Simulation summary

r2SCAN-D4//ωB97X-D3(BJ) run on gaseous Cr(PF3)3⁻, sextet, anion of: tris(trifluorophosphine)chromium (remark: a ground state's spin is unsure) finished: electronic spin-splitting energy, E(S = 1/2) − E(S = 5/2) = -0.10 eV, electronic energy of the quartet relative to the sextet = 0.14 eV
PBE0-D3(BJ)//ωB97X-D3(BJ) run on gaseous Mo(iPrCp)H⁻, sextet, anion of: hydrido(isopropylcyclopentadienyl)molybdenum (remark: a ground state's spin is unsure) finished: electronic spin-splitting energy, E(S = 1/2) − E(S = 5/2) = 0.30 eV, electronic energy of the quartet relative to the sextet = 0.36 eV
r2SCAN-D4//ωB97X-D3(BJ) run on gaseous CoCl2(NH2)⁺, sextet, cation of: amidodichlorocobalt (remark: the doublet is spin-contaminated, so the true gap may differ much) finished: electronic spin-splitting energy, E(S = 1/2) − E(S = 5/2) = 0.91 eV
ωB97M-V//ωB97X-D3(BJ) run on gaseous MoCpH⁻, sextet, anion of: (cyclopentadienyl)hydridomolybdenum finished: electronic spin-splitting energy, E(S = 1/2) − E(S = 5/2) = 0.20 eV, electronic energy of the quartet relative to the sextet = 0.40 eV
ωB97M-V//ωB97X-D3(BJ) run on gaseous Mo(EtCp), name: (ethylcyclopentadienyl)molybdenum finished: electronic spin-splitting energy, E(S = 1/2) − E(S = 5/2) = 0.16 eV, electronic energy of the quartet relative to the sextet = 0.25 eV
ωB97M-V//ωB97X-D3(BJ) run on gaseous Cr(CO)3⁻, sextet, anion of: tricarbonylchromium (remark: a ground state's spin is unsure) finished: electronic spin-splitting energy, E(S = 1/2) − E(S = 5/2) = 0.24 eV
B2GP-PLYP-D3(BJ)//ωB97X-D3(BJ) run on gaseous OsS⁺, sextet, cation of: osmium monosulfide (remark: the doublet is spin-contaminated, so the true gap may differ much; a ground state's spin is unsure) finished: electronic spin-splitting energy, E(S = 1/2) − E(S = 5/2) = 0.81 eV